At the DFT-PBEsol level, NiMn2Cr (Fm-3m) (biaxially strained by +3.6% in the (001) plane) (remark: doubtful) shows a density of electronic states g(E) within roughly 0.2 eV on either side of the Fermi level of 1.078 states/eV per atom, an average Fermi velocity of 2.162 10⁵ m/s, a near-E_F spin polarization of -52.37 %, a largest atomic spin magnetic moment of 2.555 μB, an energy relative to the unstrained structure of 14.52 meV per atom and a ⟨σ_∥⟩ (tension positive) of 6.496 GPa.
At the r²SCAN-L level, GaTiSi (Cmcm) shows a density of electronic states g(E) within roughly 0.2 eV on either side of the Fermi level of 0.524 states/eV per atom.
According to r²SCAN+SOC, NiAs-type CrTe (P63/mmc) has a density of electronic states g(E) within roughly 0.2 eV on either side of the Fermi level of 0.368 states/eV per atom, a largest atomic spin magnetic moment of 3.944 μB and a maximum on-site orbital magnetic moment (absolute value) of 0.014 μB. Experiment gives it an ordered moment of 2.45 μB (NiAs type, for Cr).
According to rVV10+SOC, AgNi7 (P4/mmm) has a density of electronic states g(E) within roughly 0.2 eV on either side of the Fermi level of 1.478 states/eV per atom, a largest atomic spin magnetic moment of 0.634 μB and a maximum on-site orbital magnetic moment (absolute value) of 0.050 μB.
According to HSEsol, Pt3Se4Te2 (P3m1) (under uniaxial strain of -0.8% in the [11-20] direction) has a density of electronic states g(E) within roughly 0.2 eV on either side of the Fermi level of 0.214 states/eV per atom.
According to r²SCAN-L, W2NbTaC2 (P3m1) has a density of electronic states g(E) within roughly 0.2 eV on either side of the Fermi level of 0.347 states/eV per atom.
According to DFT-PBEsol, Zn8Mo (I4/mmm) (using the MoPd8 cell parameters) has a density of electronic states g(E) within roughly 0.2 eV on either side of the Fermi level of 0.475 states/eV per atom.
At the HSE12s level, IrDySi3 (I4mm) shows a density of electronic states g(E) within roughly 0.2 eV on either side of the Fermi level of 0.216 states/eV per atom, a near-E_F spin polarization of 1.00 % and a largest atomic spin magnetic moment of 5.050 μB. As measured, it has an ordered moment of 8.7 μB (for Dy, average moment, incommensurate modulated structure, 161Dy Mossbauer).
At the DFT-PBEsol level, AlIn3N2As2 (Cm) shows a density of electronic states g(E) within roughly 0.2 eV on either side of the Fermi level of 0.069 states/eV per atom.
At the DFT (LDA) level, Sn4Cu2Ni (C2/m) (under uniaxial strain of +1% in the [001] direction) shows a density of electronic states g(E) within roughly 0.2 eV on either side of the Fermi level of 0.344 states/eV per atom, an energy relative to the unstrained structure of 0.693 meV per atom and a longitudinal stress in uniaxial tension (+) or compression (−) of 1.067 GPa.
At the r²SCAN+SOC level, TaMoSi2C4 (P3m1) (at 4 GPa) shows a density of electronic states g(E) within roughly 0.2 eV on either side of the Fermi level of 0.391 states/eV per atom.
According to DFT-PBEsol, CuLaN (P42/mmc) has a density of electronic states g(E) within roughly 0.2 eV on either side of the Fermi level of 0.681 states/eV per atom, an arithmetic mean of the Voigt and Reuss shear moduli of 50.35 GPa, a modulus of elasticity (Hill average) of 132.4 GPa, a C11 of 209.9 GPa, a C12 of 77.33 GPa and a C13 of 87.24 GPa.
At the DFT (r2SCAN) level, RuTa (Pnma) shows a density of electronic states g(E) within roughly 0.2 eV on either side of the Fermi level of 0.774 states/eV per atom.
According to hybrid DFT (HSE06), BaPtP2 (P2/m) has a density of electronic states g(E) within roughly 0.2 eV on either side of the Fermi level of 0.065 states/eV per atom, an arithmetic mean of the Voigt and Reuss shear moduli of 40.59 GPa, a modulus of elasticity (Hill average) of 103.3 GPa, a Voigt-Reuss-Hill Poisson ratio ν_VRH of 0.273, a longitudinal acoustic velocity (polycrystalline average) of 4.297 km/s and a S-wave velocity of the polycrystalline material of 2.402 km/s.
At the optB86b-vdW+SOC level, MnAgO2 (C2/m) (biaxially strained by -2% in the (100) plane) (remark: not the ground state) shows a density of electronic states g(E) within roughly 0.2 eV on either side of the Fermi level of 0.099 states/eV per atom, a largest atomic spin magnetic moment of 3.581 μB and a maximum on-site orbital magnetic moment (absolute value) of 0.005 μB.
At the DFT (LDA) level, AlTiC2 (P4/mmm) (using the HfAlC2 cell parameters) shows a density of electronic states g(E) within roughly 0.2 eV on either side of the Fermi level of 0.552 states/eV per atom and an average Fermi velocity of 4.237 10⁵ m/s.